Computed values

crystal, symmetry, case, theory, remark, ¹⁹⁷Au Fermi contact term a_iso [MHz], gold-197 anisotropic hf parameter b (A∥ = a + 2b) [MHz]
Si, -, "pair made of a substitutional Au dopant and a substitutional Ga dopant, charge 0, spin 1, about C3v symmetry, nucleus: Au with 3 Si at 2.42 Å and 1 Ga at 2.66 Å, part of the defect and with the most spin", HSE, "transition-metal guests' couplings missed their lab check; the ground state is unsure; the orbital term is left out, and may be large", -50.0, -10.5
4H-SiC, P63mc, "Au on Si's site, 4H polytype, charge +1, spin 1, on the hexagonal site of Si, about Cs symmetry, nucleus: Au with 4 C at 2.09 to 2.14 Å, part of the defect, 2.14 Å from the atom with the most spin", DD-PBE0 on HSE06 geometries, "transition-metal guests' couplings missed their lab check; the ground state is unsure; the orbital term is left out, and may be large", -65.0, -9.94